Relaxed structures from a DFT study of an As vacancy near the interface of Al2O3 on As-terminated In0.5Ga0.5As(001)

They can include metastable forms and reference structures, such as a clean host or a free molecule. Learned potentials proposed many of the starting structures, and made any amorphous part.

A periodic cell (Al116As111Ga48H8In48O162, charge +1), relaxed in HSE06:
493
Lattice="11.849 11.7451 0 -11.849 11.7451 0 -0.5169 -0.4714 31.2563" pbc="T T T"
As 4.15 4.722 0.203
As -10.921 12.465 0.223
As 0.929 12.462 0.22
As 7.945 13.806 0.246
As 4.153 16.462 0.2
As -3.727 7.727 0.272
As -3.899 13.798 0.25
As -3.731 19.471 0.276
As -1.211 4.824 0.395
H 5.249 5.755 0.401
As -1.209 16.563 0.396
H 5.252 17.495 0.398
As 0.656 6.488 0.491
As 0.659 18.227 0.492
As -8.389 9.342 0.634
As 3.454 9.343 0.63
As -2.248 9.68 0.646
As 9.598 9.679 0.649
In -0.055 2.744 1.548
In -6.058 8.709 1.535
In 5.785 8.713 1.534
In -0.052 14.483 1.55
Ga -9.192 11.467 1.604
Ga 2.657 11.468 1.607
Ga 8.52 11.738 1.746
In -6.129 14.681 1.657
In 5.72 14.683 1.665
Ga -3.326 11.732 1.751
Ga 2.617 5.712 1.894
Ga -2.847 5.92 1.871
In -0.154 8.597 1.876
Ga 2.622 17.451 1.893
Ga -2.848 17.661 1.868
In -0.153 20.338 1.872
As -7.733 13.055 3.003
As 4.114 13.054 3.011
As -4.476 4.399 3.111
As -1.763 13.12 3.107
As 10.08 13.129 3.102
As -4.476 16.137 3.108
As 4.178 7.192 3.169
As -4.607 10.155 3.201
As 7.234 10.164 3.196
As 4.186 18.93 3.168
As 1.407 4.103 3.281
As 1.389 10.121 3.296
As 1.415 15.84 3.281
As 1.39 21.863 3.29
As -1.709 7.282 3.512
As -1.71 19.023 3.509
In -6.201 11.65 4.621
In 11.581 11.605 4.643
In 5.647 11.652 4.633
Ga -3.165 14.559 4.575
Ga 8.683 14.567 4.579
In 5.705 5.711 4.668
Ga 2.795 8.627 4.676
In -0.267 11.602 4.659
Ga -9.011 14.457 4.666
Ga 2.84 14.455 4.683
In -0.129 17.372 4.749
In 5.71 17.459 4.683
Ga 2.8 20.367 4.666
In -0.134 5.632 4.759
Ga -3.206 8.741 4.77
Ga 8.641 8.747 4.752
As 4.16 4.204 6.146
As 7.272 7.215 6.143
As -7.726 10.141 6.128
As 4.118 10.144 6.142
As -10.44 13.017 6.111
As 1.407 13.014 6.132
As -4.535 13.079 6.069
As 7.307 13.095 6.071
As -1.821 15.965 6.146
As -1.83 4.229 6.154
As -4.57 7.212 6.167
As 1.44 7.166 6.167
As -1.813 10.175 6.206
As 10.034 10.179 6.187
As 4.172 15.942 6.157
As 1.447 18.904 6.156
In -0.188 2.757 7.571
Ga -3.179 5.741 7.615
Ga 2.786 5.687 7.601
In -0.191 8.643 7.61
In -6.145 8.691 7.634
In 5.703 8.679 7.629
Ga -9.105 11.561 7.61
Ga -3.19 11.645 7.609
Ga 2.753 11.569 7.64
Ga 8.665 11.658 7.588
In -6.11 14.489 7.603
In -0.196 14.498 7.591
In 5.757 14.504 7.641
Ga 2.793 17.431 7.598
Ga -3.17 17.5 7.57
In -0.185 20.394 7.578
As -4.538 16.02 9.036
As -4.533 4.273 9.097
As 1.38 4.253 9.052
As -1.805 7.2 9.096
As 4.126 7.158 9.078
As -10.457 10.1 9.09
As 1.396 10.098 9.112
As -4.525 10.161 9.09
As 7.308 10.183 9.055
As -7.719 13.03 9.075
As 4.141 13.038 9.104
As -1.81 13.066 9.091
As 10.056 13.07 9.062
As 1.411 15.97 9.05
As -1.804 18.947 9.062
As 4.126 18.91 9.066
Ga -3.136 2.807 10.521
Ga 2.728 2.762 10.486
In -0.227 5.693 10.549
In 5.709 5.681 10.531
Ga 8.7 8.742 10.496
In 11.638 11.588 10.527
Ga 2.775 14.528 10.548
Ga -3.192 14.573 10.489
In -0.199 17.442 10.484
Ga 2.752 20.342 10.537
Ga 2.762 8.596 10.562
Ga -3.166 8.692 10.574
In -6.127 11.581 10.575
In -0.205 11.59 10.555
In 5.747 11.598 10.601
In 5.691 17.464 10.571
As 7.26 7.261 11.935
As 1.356 1.36 11.981
As -1.784 4.204 12.043
As 4.12 4.188 12.031
As 1.381 7.124 12.027
As -4.563 7.205 12.008
As -7.685 10.032 11.987
As 4.184 10.031 11.997
As 10.064 10.151 12.038
As 1.374 13.101 11.997
As 7.354 13.133 12.015
As -1.736 15.893 11.999
As 1.35 18.88 12.002
As -1.8 10.171 12.051
As -4.549 13.173 12.054
As 4.12 15.973 12.06
Ga -6.458 14.193 13.13
Ga -2.906 17.704 13.062
Ga -9.091 11.559 13.289
Ga 2.79 11.566 13.318
Ga -3.209 5.693 13.412
Ga 2.687 5.63 13.533
In -0.199 8.641 13.492
Ga -3.09 11.735 13.537
Ga 8.749 11.72 13.482
Ga 2.662 17.386 13.495
In -0.2 20.378 13.486
In -0.193 2.776 13.588
In -6.114 8.622 13.587
In 5.743 8.636 13.612
In -0.177 14.463 13.644
In 5.786 14.565 13.555
As -10.448 10.228 14.811
As 1.428 10.207 14.814
As -7.701 12.973 14.781
As 4.139 12.978 14.8
As -1.888 7.135 14.858
As -4.463 10.247 14.882
As 7.39 10.268 14.888
As -1.89 18.842 14.904
As 3.998 18.852 14.924
As 4.124 7.001 14.957
As -1.733 1.332 15.142
As 1.351 4.234 15.136
As -4.553 4.4 15.056
As 1.376 15.96 15.143
As -1.861 13.18 15.156
Ga -3.081 8.766 16.302
Ga 2.873 8.791 16.254
Ga 8.756 8.783 16.298
Ga -9.002 8.851 16.261
In -3.663 15.216 16.334
In -6.181 11.535 16.407
In 5.607 11.528 16.392
Ga 2.78 14.248 16.432
Ga -9.091 14.299 16.392
Ga -3.165 2.922 16.477
In -0.351 5.797 16.491
In -0.144 11.55 16.55
In -0.299 17.495 16.53
In -11.947 11.514 16.599
In -6.14 17.325 16.6
In 5.501 17.459 16.57
As 6.611 7.938 17.508
As -5.292 7.97 17.504
As 0.732 7.988 17.48
As 0.739 19.729 17.465
H -3.342 12.295 17.613
H 8.425 12.06 17.745
As -9.717 12.32 17.74
As 4.682 9.531 17.835
As -7.19 9.583 17.841
As 2.082 12.289 17.759
As -4.583 13.148 17.781
As 7.313 13.092 17.78
As -7.283 15.2 17.755
As 4.567 15.259 17.756
As -1.216 9.484 17.882
As -1.217 21.199 17.88
As -1.861 4.504 18.253
As -1.852 16.332 18.328
H 1.038 7.695 18.934
H 1.046 19.44 18.919
Al 3.027 3.962 19.446
Al 3.017 15.707 19.448
O -2.258 11.543 19.724
O 9.632 11.514 19.74
O 1.427 4.676 19.751
O -4.964 5.918 19.827
O 1.422 16.422 19.768
O 0.014 1.971 19.947
Al -0.148 3.758 19.866
Al -4.933 7.864 19.903
Al 6.929 7.867 19.922
Al -0.161 15.522 19.891
O -4.946 17.671 19.851
Al -3.211 5.73 19.976
O -0.008 13.731 19.958
Al -3.182 17.508 20.017
Al -10.262 12.805 20.055
Al 1.557 12.808 20.06
O -4.907 9.64 20.176
O 6.951 9.647 20.171
Al -4.388 13.494 20.201
Al 7.477 13.5 20.211
O -7.32 12.097 20.324
O 4.564 12.104 20.293
O -3.071 7.506 20.392
O -3.079 19.281 20.434
Al -1.427 1.066 20.5
O -2.701 2.346 20.521
Al -3.512 10.693 20.504
Al 8.357 10.686 20.512
Al -1.456 12.827 20.493
O -2.726 14.104 20.534
O 3.843 5.179 20.551
O -9.086 14.24 20.615
O 2.759 14.234 20.616
O 3.833 16.919 20.565
Al -6.202 10.844 20.655
Al 5.667 10.85 20.663
O -5.755 14.544 20.722
O 6.102 14.543 20.71
Al -7.347 13.708 20.773
Al 4.504 13.711 20.755
Al -6.366 5.766 20.878
Al 5.492 5.771 20.889
Al 2.149 5.851 21.043
O -4.712 11.923 20.985
O 7.161 11.925 20.978
O -6.391 7.532 21.088
O 5.462 7.54 21.091
Al 2.143 17.594 21.054
O -10.712 11.625 21.249
O 1.13 11.634 21.266
O 2.649 7.531 21.406
O 2.643 19.275 21.41
O -0.683 3.872 21.592
O -3.094 4.973 21.601
O 0.41 6.393 21.598
O -0.686 15.607 21.623
O -3.09 16.731 21.635
O 0.403 18.138 21.613
Al -2.008 8.265 21.658
Al -2.004 20.018 21.691
O -0.303 8.893 21.839
O -0.301 20.645 21.847
O -2.704 9.897 21.863
O 9.143 9.902 21.887
Al -2.5 3.337 22.014
Al -7.701 8.333 22.015
Al 4.149 8.34 22.014
O -7.102 10.048 22.028
O 4.753 10.056 22.026
Al -2.513 15.086 22.03
O -1.333 0.765 22.28
O -1.347 12.51 22.273
O -5.598 5.138 22.4
Al 1.092 7.863 22.381
Al -11.193 10.415 22.357
Al 0.65 10.411 22.356
O -5.603 16.888 22.416
Al 1.089 19.609 22.389
O 2.009 4.775 22.5
O -7.439 14.408 22.503
O 4.415 14.408 22.491
Al -5.67 15.086 22.47
Al 6.183 15.083 22.458
O 2.005 16.52 22.512
Al 0.208 4.996 22.631
O 7.803 14.312 22.64
Al 0.204 16.742 22.648
O -4.054 14.317 22.661
Al 2.73 3.22 22.781
Al 2.729 14.961 22.769
Al -3.918 5.902 22.919
Al -3.917 17.659 22.946
O -2.577 7.181 22.979
O -9.912 9.411 23.026
O 1.938 9.41 23.019
O -2.564 18.932 23.008
Al -2.111 10.877 23.208
Al 9.743 10.88 23.226
Al -0.423 1.867 23.336
O 1.254 2.441 23.315
Al -0.427 13.616 23.324
O 1.254 14.183 23.309
Al -7.05 10.986 23.592
Al 4.803 10.992 23.593
O -1.736 3.019 23.672
O -7.742 7.733 23.719
O 4.111 7.736 23.717
O 5.901 12.507 23.747
O -1.747 14.756 23.688
O -0.439 10.741 23.807
O -5.951 12.501 23.76
O -0.429 22.493 23.813
O -3.372 11.78 24.017
O 8.48 11.79 24.021
Al -4.371 13.237 24.022
Al 7.479 13.247 24.016
O 1.245 7.311 24.081
O -8.304 12.267 24.127
O 3.55 12.269 24.123
O 1.24 19.058 24.09
O -4.759 7.05 24.239
O 7.093 7.07 24.241
O -0.387 5.18 24.318
O -5.737 14.908 24.319
O 6.125 14.909 24.308
O -0.394 16.925 24.333
O -3.524 4.864 24.383
O -5.714 10.016 24.376
O 6.139 10.028 24.381
Al -7.203 13.689 24.448
Al 4.648 13.694 24.44
O -3.531 16.615 24.406
O -2.8 9.446 24.511
O 9.056 9.46 24.528
O 3.234 3.306 24.626
Al -3.041 7.725 24.618
Al -9.265 8.581 24.558
Al 2.585 8.582 24.553
O 3.237 15.048 24.617
Al -3.04 19.485 24.638
Al -6.456 7.19 24.786
Al 5.395 7.193 24.787
O 3.772 9.977 24.85
Al -1.879 4.306 24.9
O -8.078 9.976 24.853
Al -1.884 16.045 24.91
O -0.019 1.407 25.007
Al -4.131 10.456 24.956
Al 7.72 10.47 24.965
O -0.018 13.148 24.995
Al -5.167 4.647 25.097
Al -5.171 16.383 25.112
Al 1.534 2.39 25.219
Al 1.533 14.132 25.21
O 5.114 5.489 25.269
Al 0.825 6.109 25.319
O 5.11 17.23 25.26
Al 0.822 17.853 25.327
Al -11.969 11.468 25.397
Al -0.124 11.466 25.387
Al -8.819 11.452 25.677
Al 3.029 11.453 25.672
Al 3.604 4.622 25.817
O -3.948 13.418 25.813
O 7.904 13.425 25.809
Al 3.6 16.364 25.81
O 2.478 5.906 25.941
O -2.261 6.988 25.948
O -10.486 10.745 25.936
O 1.36 10.745 25.927
O 2.476 17.65 25.943
Al -6.521 9.849 25.995
Al 5.328 9.852 25.996
O -2.27 18.744 25.969
O 0.996 3.68 26.248
O 0.998 15.421 26.244
O -6.517 8.092 26.317
O 5.333 8.096 26.318
O 2.233 8.441 26.307
O -9.381 13.049 26.288
O 2.469 13.049 26.282
O -6.902 13.721 26.269
O 4.951 13.725 26.261
O 2.233 20.186 26.313
O -1.98 3.462 26.446
O -1.512 11.8 26.482
O 10.335 11.799 26.485
O -1.983 15.204 26.456
Al -2.317 1.676 26.602
O -4.729 10.25 26.592
O 7.119 10.254 26.599
Al -2.319 13.418 26.606
O 6.82 15.855 26.745
Al -5.289 14.084 26.767
Al 6.563 14.093 26.76
O -5.033 15.846 26.758
O 0.307 6.715 26.909
O -7.424 11.111 26.879
O 4.423 11.114 26.877
O 0.306 18.459 26.919
Al -1.255 7.556 27.241
O -0.696 9.254 27.263
Al 1.143 9.557 27.332
Al -1.253 19.304 27.254
O -0.695 21.001 27.273
Al 1.144 21.303 27.34
O 3.519 15.602 27.449
O 3.519 3.859 27.455
Al 2.157 6.992 27.468
Al -8.342 13.784 27.54
Al 3.508 13.784 27.533
Al 2.158 18.736 27.472
Al 1.117 3.656 27.982
Al -1.209 10.83 27.985
Al 10.639 10.833 27.99
Al 1.117 15.399 27.978
Al -6.635 7.619 28.051
Al 5.215 7.62 28.051
O 3.841 6.53 28.247
O 3.841 18.274 28.249
Al -2.149 3.714 28.302
Al -5.087 4.851 28.345
Al -4.146 10.018 28.254
Al 7.7 10.022 28.261
Al -2.15 15.454 28.311
O -2.466 1.94 28.369
O -5.254 6.584 28.431
O 6.595 6.582 28.432
O -3.438 8.464 28.382
O 8.406 8.468 28.395
O -11.37 11.129 28.374
O 0.481 11.125 28.37
O -2.467 13.679 28.375
O -4.942 13.772 28.431
O 6.908 13.78 28.424
Al -5.087 16.594 28.353
O 1.866 2.131 28.623
O 1.791 8.453 28.647
Al -7.086 11.22 28.641
Al 4.762 11.224 28.64
O 1.865 13.873 28.619
O -0.487 4.105 28.68
O 1.693 5.29 28.704
O -2.788 11.116 28.711
O 9.059 11.121 28.715
O -0.486 15.848 28.679
O 1.695 17.031 28.704
O 1.791 20.197 28.653
O -3.38 4.917 28.752
O -1.501 6.757 28.827
O -7.132 9.159 28.784
O 4.717 9.16 28.783
O -3.38 16.66 28.76
O -1.502 18.503 28.837
O -7.386 13.082 28.9
O 4.464 13.086 28.894
Al 3.621 4.895 28.973
O -5.289 11.173 29.004
O 6.557 11.18 29.007
Al 3.622 16.637 28.969
Al -3.402 6.858 29.096
Al -3.404 18.604 29.1
O -8.856 11.041 29.189
O 2.994 11.043 29.189
Al -3.845 12.548 29.2
Al 8.002 12.556 29.197
O -6.417 15.842 29.221
O 5.432 15.845 29.213
Al -0.076 5.736 29.331
Al -10.283 12.202 29.349
Al 1.565 12.201 29.345
Al -0.074 17.478 29.331
Al -8.776 9.279 29.581
Al 3.072 9.281 29.578
Al -6.174 14.1 29.696
Al 5.675 14.103 29.691
H -2.364 9.429 30.47
H -2.368 21.172 30.473

A periodic cell (Al116As111Ga48H8In48O162, net moment 1 μB), relaxed in HSE06:
493
Lattice="11.849 11.7451 0 -11.849 11.7451 0 -0.5169 -0.4714 31.2563" pbc="T T T"
As 4.149 4.701 0.203
As -10.917 12.448 0.223
As 0.935 12.446 0.22
As 7.946 13.793 0.246
As 4.15 16.438 0.195
As -3.725 7.708 0.276
As -3.898 13.779 0.25
As -3.733 19.449 0.273
As -1.214 4.794 0.396
H 5.25 5.731 0.41
As -1.214 16.532 0.39
H 5.249 17.471 0.402
As 0.651 6.462 0.498
As 0.65 18.201 0.489
As -8.39 9.325 0.631
As 3.455 9.317 0.623
As 9.597 9.656 0.649
As -2.245 9.659 0.654
In -6.063 8.689 1.544
In 5.781 8.687 1.543
In -0.055 2.719 1.559
Ga -9.195 11.445 1.613
Ga 2.656 11.438 1.61
In -0.055 14.459 1.558
Ga 8.519 11.712 1.748
In -6.128 14.656 1.666
In 5.72 14.654 1.671
Ga -3.326 11.709 1.76
Ga 2.616 5.686 1.9
Ga -2.848 5.887 1.875
In -0.155 8.568 1.89
Ga 2.616 17.424 1.892
Ga -2.851 17.633 1.865
In -0.16 20.31 1.879
As -7.734 13.028 3.01
As 4.116 13.021 3.015
As -4.474 4.363 3.121
As -1.764 13.096 3.115
As 10.081 13.095 3.106
As -4.476 16.112 3.115
As 4.181 7.162 3.175
As -4.61 10.131 3.208
As 7.238 10.134 3.2
As 4.176 18.905 3.169
As 1.411 4.076 3.288
As 1.394 10.091 3.304
As 1.411 15.817 3.286
As 1.383 21.837 3.294
As -1.71 7.246 3.52
As -1.715 18.991 3.51
In -6.203 11.625 4.637
In 5.651 11.62 4.643
Ga -3.166 14.531 4.59
Ga 8.688 14.521 4.595
In 5.705 5.682 4.683
Ga 2.802 8.595 4.69
In -0.264 11.574 4.666
In 11.574 11.572 4.66
Ga -9.009 14.43 4.681
Ga 2.839 14.426 4.684
In 5.701 17.427 4.678
Ga 2.789 20.341 4.676
In -0.131 5.599 4.775
Ga -3.209 8.707 4.774
Ga 8.637 8.708 4.766
In -0.137 17.343 4.763
As -7.736 10.115 6.135
As -10.445 12.988 6.119
As 1.412 12.985 6.133
As 7.317 13.043 6.092
As -4.538 13.053 6.082
As -1.818 4.179 6.165
As 4.167 4.168 6.161
As 1.453 7.126 6.181
As -4.578 7.172 6.16
As -1.811 10.14 6.203
As 4.134 10.105 6.154
As 10.029 10.14 6.201
As -1.826 15.936 6.161
As 4.169 15.912 6.158
As -4.576 18.923 6.162
As 1.436 18.879 6.168
In -0.17 2.724 7.61
Ga 2.797 5.648 7.63
Ga -3.186 5.691 7.602
In -0.186 8.61 7.607
In -6.153 8.652 7.628
Ga -9.112 11.537 7.628
Ga 2.763 11.538 7.639
Ga -3.19 11.605 7.612
Ga 8.661 11.593 7.634
In -6.096 14.47 7.639
In -0.19 14.47 7.6
In 5.761 14.473 7.637
Ga 2.784 17.4 7.605
Ga -3.185 17.451 7.61
In -0.201 20.357 7.609
In 5.714 8.642 7.662
As -4.54 4.241 9.102
As 1.417 4.203 9.096
As -1.808 7.144 9.063
As 4.151 7.107 9.107
As -4.536 10.116 9.073
As 1.41 10.062 9.101
As 7.328 10.099 9.125
As -7.724 13.005 9.086
As -1.806 13.03 9.08
As 4.152 13.01 9.098
As 10.056 13.031 9.082
As -4.537 15.984 9.092
As 1.401 15.954 9.062
As -1.818 18.907 9.092
As 4.118 18.881 9.068
As 1.384 21.814 9.105
In -0.232 5.656 10.533
Ga -3.175 8.626 10.527
In -0.194 11.559 10.533
Ga -3.174 14.504 10.531
Ga 2.787 14.511 10.534
Ga 8.705 14.518 10.531
In -0.227 17.405 10.523
Ga 2.772 8.559 10.557
In -6.139 11.54 10.566
In 11.633 11.55 10.558
In 5.748 11.565 10.603
Ga -9.056 14.486 10.572
In -6.137 17.395 10.624
In 5.681 17.438 10.579
Ga 2.743 20.306 10.554
Ga -3.166 20.36 10.62
As -1.791 4.18 12.041
As 1.372 7.089 12.005
As -4.575 7.184 12.008
As -7.693 9.999 11.987
As 4.187 10.002 12.001
As -1.78 10.072 11.971
As -10.487 13.07 12
As -4.582 13.098 12.013
As 1.401 13.07 11.962
As 7.349 13.1 12.031
As -1.752 15.876 12.011
As 1.343 18.847 12.017
As 10.062 10.108 12.077
As -7.636 15.851 12.148
As 4.107 15.961 12.075
As -4.525 18.821 12.108
Ga -9.072 11.538 13.31
Ga 2.8 11.558 13.306
Ga -3.214 5.676 13.406
Ga -3.092 11.626 13.386
Ga 2.676 5.575 13.49
In -0.193 8.608 13.478
Ga 8.747 11.689 13.506
Ga -6.143 14.356 13.489
Ga -3.134 17.269 13.505
Ga 2.639 17.366 13.535
In -0.206 20.326 13.521
In -0.196 2.752 13.582
In -6.125 8.606 13.6
In 5.781 8.606 13.587
In -0.16 14.448 13.569
In 5.783 14.554 13.554
As -10.438 10.195 14.817
As 1.342 10.281 14.788
As -7.677 12.946 14.763
As 4.128 12.978 14.803
As -1.893 7.122 14.852
As 3.916 7.183 14.874
As -4.47 10.245 14.858
As 7.387 10.236 14.922
As -1.87 18.788 14.925
As -1.855 13.06 14.967
As 3.984 18.851 14.957
As -1.73 1.316 15.148
As 1.342 4.218 15.127
As -4.557 4.393 15.062
As 1.322 15.949 15.161
In -3.903 14.947 15.26
Ga -3.1 8.763 16.275
Ga -9.003 8.864 16.317
Ga 2.766 8.94 16.271
Ga -9.086 14.255 16.337
Ga -3.037 20.489 16.28
In 5.61 11.546 16.39
In -6.12 11.604 16.425
Ga 2.745 14.257 16.415
Ga -3.156 2.918 16.472
In -0.346 5.794 16.481
In -11.931 11.493 16.591
In -0.212 11.572 16.561
In -0.359 17.47 16.628
In 5.497 17.453 16.582
In 5.057 5.952 16.826
H -3.291 12.597 17.44
As -5.282 7.97 17.513
As 0.685 8.017 17.482
As 6.521 7.998 17.541
As 0.749 19.716 17.512
As -4.544 13.444 17.562
H 8.432 12.062 17.746
As -9.71 12.311 17.738
As -7.31 15.311 17.672
As 2.031 12.305 17.753
As 7.323 13.096 17.781
As 4.548 15.241 17.761
As -1.269 9.492 17.876
As -7.136 9.629 17.861
As 4.615 9.614 17.868
As -1.208 21.198 17.902
As -1.848 4.506 18.257
As -1.898 16.256 18.354
H 1.008 7.739 18.935
H 1.058 19.476 18.975
Al 3.038 3.963 19.442
Al 3.013 15.721 19.453
O 9.631 11.525 19.749
O -2.277 11.596 19.664
O 1.438 4.681 19.752
O -4.948 5.912 19.832
O 1.429 16.441 19.785
Al -0.135 3.76 19.868
Al -4.919 7.858 19.906
Al 6.929 7.872 19.938
Al -0.182 15.575 19.895
O -4.931 17.69 19.864
O 0.027 1.974 19.951
Al -3.193 5.733 19.98
Al -10.246 12.801 20.046
Al -4.415 13.567 20.038
O -0.016 13.767 19.963
Al -3.152 17.515 20.009
Al 1.536 12.836 20.062
O -4.896 9.626 20.185
O 6.949 9.656 20.179
Al 7.489 13.507 20.207
O -7.4 12.086 20.336
O 4.564 12.126 20.291
O -3.063 7.509 20.392
Al -3.529 10.73 20.439
O -3.081 19.299 20.436
Al -1.416 1.071 20.502
O -2.69 2.354 20.525
O 3.851 5.189 20.543
Al 8.355 10.694 20.518
Al -6.251 10.821 20.546
Al -1.486 12.877 20.451
O -2.77 14.131 20.52
O -9.065 14.246 20.569
O 2.755 14.252 20.64
O 3.843 16.921 20.573
Al 5.659 10.862 20.651
Al 4.514 13.737 20.736
O -5.792 14.546 20.705
O 6.119 14.56 20.706
O -4.768 11.97 20.765
Al -7.363 13.682 20.825
Al -6.354 5.761 20.878
Al 5.503 5.778 20.891
Al 2.156 5.858 21.038
O 7.159 11.936 20.976
O -6.381 7.525 21.087
O 5.461 7.545 21.106
Al 2.148 17.602 21.063
O -10.709 11.637 21.256
O 1.132 11.651 21.263
O 2.647 7.541 21.398
O 2.645 19.283 21.414
O -0.667 3.87 21.599
O -3.076 4.979 21.607
O 0.415 6.398 21.594
O -3.088 16.745 21.646
O 0.403 18.142 21.625
Al -2.023 8.302 21.652
O -0.68 15.588 21.657
Al -2.003 20.027 21.689
O -0.307 8.907 21.83
O -2.704 9.953 21.817
O -0.299 20.652 21.845
O 9.145 9.912 21.892
Al -2.49 3.341 22.019
Al -7.69 8.333 22.006
Al 4.146 8.351 22.012
O -7.098 10.046 21.997
O 4.748 10.069 22.021
Al -2.532 15.093 22.027
O -1.365 12.547 22.24
O -1.327 0.775 22.285
Al 0.653 10.423 22.342
O -5.584 5.142 22.405
Al 1.087 7.874 22.369
Al -11.193 10.42 22.356
O -5.608 16.888 22.42
Al 1.089 19.614 22.392
O 2.02 4.797 22.509
O -7.453 14.417 22.52
O 4.43 14.419 22.485
Al -5.671 15.088 22.459
Al 6.194 15.087 22.456
O 2.012 16.53 22.522
Al 0.213 5.007 22.633
O 7.814 14.317 22.645
O -4.063 14.335 22.668
Al 2.734 14.96 22.732
Al 0.209 16.746 22.656
Al 2.738 3.259 22.838
Al -3.907 5.911 22.919
Al -3.917 17.669 22.945
O -2.581 7.203 22.969
O -9.915 9.417 23.03
O 1.937 9.421 23.007
O -2.561 18.944 23.011
Al -2.103 10.948 23.147
Al 9.744 10.89 23.228
Al -0.412 1.878 23.334
O 1.263 2.461 23.329
Al -0.429 13.655 23.291
O 1.263 14.19 23.296
Al -7.044 10.989 23.56
Al 4.804 11.003 23.585
O -1.726 3.026 23.679
O -7.735 7.736 23.713
O 4.105 7.745 23.715
O -5.949 12.511 23.731
O 5.904 12.514 23.749
O -1.77 14.759 23.697
O -0.445 10.772 23.775
O -0.431 22.492 23.814
O -3.374 11.798 23.995
O 8.48 11.799 24.024
Al -4.373 13.255 24.02
Al 7.48 13.256 24.02
O 1.239 7.33 24.074
O -8.297 12.271 24.123
O 3.551 12.278 24.116
O 1.243 19.062 24.093
O -4.754 7.052 24.243
O 7.09 7.087 24.233
O -0.381 5.191 24.323
O -5.744 14.911 24.321
O 6.135 14.913 24.309
O -0.396 16.928 24.339
O -3.514 4.872 24.384
O -5.707 10.03 24.356
O 6.135 10.035 24.378
Al 4.648 13.704 24.432
O -3.539 16.631 24.416
Al 2.582 8.596 24.544
O -2.793 9.455 24.488
O 9.054 9.47 24.534
Al -7.196 13.688 24.453
O 3.24 3.317 24.649
Al -3.035 7.74 24.614
Al -9.259 8.584 24.554
O 3.242 15.051 24.607
Al -3.041 19.495 24.637
Al -6.453 7.191 24.782
Al 5.394 7.204 24.78
O -8.07 9.978 24.839
O 3.769 9.987 24.843
Al -1.873 4.312 24.905
Al -4.119 10.462 24.929
Al -1.892 16.053 24.909
O -0.01 1.401 25.001
Al 7.716 10.477 24.963
O -0.023 13.168 24.969
Al -5.16 4.657 25.093
Al -5.178 16.384 25.111
Al 1.532 2.384 25.235
Al 1.535 14.142 25.192
O 5.112 5.501 25.271
Al 0.817 6.14 25.316
O 5.113 17.233 25.257
Al 0.826 17.852 25.327
Al -11.967 11.465 25.395
Al -0.127 11.487 25.36
Al -8.81 11.449 25.67
Al 3.024 11.463 25.661
Al 3.605 4.636 25.832
O -3.948 13.42 25.813
O 7.905 13.429 25.814
Al 3.601 16.365 25.801
O 2.465 5.908 25.941
O -2.253 6.999 25.942
O -10.481 10.746 25.933
O 1.351 10.752 25.906
O 2.482 17.654 25.942
Al -6.51 9.855 25.974
Al 5.322 9.86 25.993
O -2.272 18.754 25.97
O 1.005 15.429 26.235
O 0.991 3.663 26.266
O -6.511 8.1 26.311
O 5.328 8.103 26.314
O 2.231 8.447 26.299
O -9.372 13.043 26.292
O 2.464 13.056 26.274
O -6.896 13.712 26.271
O 4.951 13.73 26.256
O 2.243 20.191 26.313
O -1.978 3.466 26.451
O -1.504 11.813 26.471
O 10.341 11.806 26.486
O -1.985 15.213 26.457
Al -2.317 1.68 26.605
O -4.715 10.252 26.57
O 7.113 10.26 26.596
Al -2.315 13.428 26.598
O 6.823 15.862 26.742
Al -5.285 14.083 26.772
Al 6.562 14.101 26.759
O -5.041 15.846 26.758
O 0.304 6.729 26.913
O -7.416 11.105 26.872
O 4.413 11.119 26.874
O 0.31 18.464 26.917
Al -1.263 7.568 27.248
O -0.695 9.263 27.264
Al 1.143 9.566 27.321
Al -1.249 19.307 27.25
O -0.692 21.005 27.271
Al 1.15 21.306 27.338
O 3.52 15.606 27.444
O 3.526 3.86 27.46
Al 2.154 7 27.467
Al -8.337 13.782 27.544
Al 3.508 13.787 27.525
Al 2.164 18.739 27.469
Al 1.116 3.652 27.995
Al -6.633 7.625 28.045
Al 5.214 7.622 28.045
Al -1.198 10.844 27.973
Al 10.642 10.837 27.99
Al 1.122 15.402 27.97
O 3.839 6.53 28.242
Al -4.131 10.017 28.232
O 3.845 18.278 28.247
Al -2.149 3.715 28.309
Al -5.085 4.858 28.341
Al 7.698 10.025 28.258
Al -2.147 15.456 28.314
O -2.466 1.941 28.372
O -5.25 6.592 28.427
O 6.592 6.582 28.425
O -3.422 8.462 28.368
O 8.398 8.471 28.397
O -11.366 11.132 28.372
O 0.493 11.135 28.359
O -2.462 13.679 28.37
O -4.936 13.776 28.436
O 6.908 13.787 28.424
Al -5.087 16.593 28.353
O 1.873 2.128 28.631
O 1.795 8.464 28.639
Al -7.079 11.211 28.634
Al 4.762 11.231 28.636
O 1.867 13.877 28.614
O -0.487 4.104 28.689
O 1.692 5.29 28.708
O -2.779 11.116 28.701
O 9.058 11.122 28.71
O -0.481 15.852 28.672
O 1.699 17.035 28.699
O 1.793 20.198 28.651
O -3.379 4.921 28.753
O -1.497 6.758 28.832
O -7.129 9.161 28.786
O 4.719 9.162 28.777
O -3.379 16.663 28.756
O -1.5 18.507 28.833
O -7.377 13.077 28.899
O 4.465 13.092 28.887
Al 3.621 4.896 28.979
O -5.279 11.168 28.985
O 6.556 11.185 29.002
Al 3.625 16.639 28.965
Al -3.4 6.86 29.099
Al -3.405 18.604 29.097
O -8.851 11.039 29.186
O 3.001 11.048 29.197
Al -3.84 12.543 29.196
Al 8.001 12.558 29.196
O -6.413 15.843 29.227
O 5.434 15.853 29.21
Al -0.074 5.735 29.337
Al 1.571 12.205 29.347
Al -0.07 17.481 29.326
Al -10.277 12.198 29.353
Al -8.773 9.278 29.583
Al 3.076 9.284 29.576
Al -6.171 14.098 29.702
Al 5.674 14.109 29.691
H -2.359 9.413 30.479
H -2.365 21.15 30.473
